PBEsol+DMFT run on CsCl-type AlFe, Ir(Al) center, on 1 of 16 sublattice sites finished: largest lasting moment of a d shell in the paramagnet = 0.592 μB, largest instantaneous moment of a d shell = 1.764 μB